## amorphous In-Zn oxide (In:Zn = 1:5), Zn atom (neighbours O at 1.87, 1.94, 1.95 and 2.41 Å; nearest metal Zn at 2.58 Å; 2.34 Å from the defect) at an O vacancy (charge +2; the missing O was bonded to 1 In and 3 Zn; nearest metals Zn at 2.2 Å, In at 2.3 Å, Zn at 2.3 Å, Zn at 2.5 Å and Zn at 3.3 Å)
LAK ΔSCF on r²SCAN geometries results
remark: not checked against measurements; a learned potential made the glass; without the cell's charged background, about 0.2 eV higher per unit of positive charge
Zn 2p core-level shift (CLS) from the mean Zn binding energy in the pristine film: 0.54 eV

## amorphous gallium-zinc oxide (1:5 Ga:Zn), Zn atom (neighbours O at 1.90, 1.96, 1.96 and 2.01 Å; nearest metal Zn at 2.59 Å; 3.76 Å from the defect) at an O vacancy (charge +2; the missing O was bonded to 1 Ga and 2 Zn; nearest metals Ga at 2.4 Å, Zn at 2.7 Å, Zn at 2.7 Å, Zn at 2.7 Å and Zn at 2.8 Å)
HSE06 ΔSCF on r²SCAN geometries results
remark: not checked against measurements; a learned potential made the glass; without the cell's charged background, about 0.2 eV higher per unit of positive charge
Zn 2p core-level shift (CLS) from the mean Zn binding energy in the pristine film: 0.31 eV